{"formula": "IrCoTa", "sg": "P6₃/mmc, no. 194", "xc": "r2SCAN", "site magnetic moment (max.) [μB]": 0.98, "μ_0M_s [T]": 0.00, "absolute spin polarisation at the Fermi level [%]": 0.00, "magnetic energy difference ΔE = E_other − EFM (lowest-energy other order) [meV per magnetic atom]": -4}
{"formula": "Na4TiO4", "sg": "P-1", "case": "(011) surface", "xc": "r2SCAN", "remark": "on (011), next to Na and O", "r2SCAN H₂(g) dissociative chemisorption barrier [eV]": 0.115, "r2SCAN activation energy for dissociation of adsorbed H₂ [eV]": 0.26, "r2SCAN transition-state energy for H₂ dissociation [eV]": 0.11, "r2SCAN final-state (FS) energy of H₂ split into neighbouring adsorbates [eV]": 0.09}
{"formula": "cadmium hexafluorozirconate (0001) surface", "sg": "R-3, no. 148", "xc": "r2SCAN+rVV10", "specific surface energy [J/m2]": 0.51}
{"formula": "SnHgCu₂Te₂S₂", "sg": "P1, no. 1", "xc": "HSE06", "calculated smallest valence-to-conduction band separation at the same k-point [eV]": 0.56, "calculated band-gap energy (incl. SOC) [eV]": 0.45}
{"formula": "OsYB₂", "sg": "Pnma, no. 62", "xc": "r2SCAN", "net spin moment [μB/atom]": 0.00}
{"formula": "rhombohedral cadmium titanium oxide", "xc": "HSE06", "minimum direct CB1–CB2 splitting near the CBM (HSE06, up to 5 eV) [eV]": 0.58}
{"formula": "CuLi₂As", "sg": "P6₃/mmc, no. 194", "xc": "r2SCAN", "bulk modulus B [GPa]": 57}
{"formula": "ScTiN2", "sg": "R-3m", "xc": "r2SCAN", "V/N [Å³/atom]": 10.3}